Sc4InGaC2 in P-6m2 by r²SCAN+SOC -> energy of formation -0.7 eV per atom
Lu4N2TeSSe in Cm, No. 8 by PBEsol -> energy of formation -1.7 eV per atom
La3AuCu2 in P4/mmm, No. 123 by vdW-DF2 -> energy of formation -0.5 eV per atom
Ta3Mo5 in Im-3m, No. 229 by r2SCAN -> energy of formation -0.2 eV per atom
BaRhGe3 in I4mm by MS-B86bl -> energy of formation -0.6 eV per atom
Nb2AuB2 in Cmmm by PBEsol -> energy of formation -0.6 eV per atom
HgSbO2I in P21/m by PBEsol -> energy of formation -0.9 eV per atom
ordered ScSi0.5Ge0.5Te3 in R3, No. 146 by HSE06+D3(BJ) -> energy of formation -0.8 eV per atom
Na2LiGaF6 in Fm-3m, No. 225 by MS2 (remark: doubtful: it includes the strain energy of another functional's geometry) -> energy of formation -2.7 eV per atom
Cd6Ga2N in Fm-3m, No. 225 by PBEsol -> energy of formation 0.2 eV per atom
Ba2ZnO3 in Immm, No. 71 by r2SCAN -> energy of formation -2.4 eV per atom
AuAlS2 in P6_3/mmc, No. 194 by RPA@r²SCAN -> energy of formation -1.0 eV per atom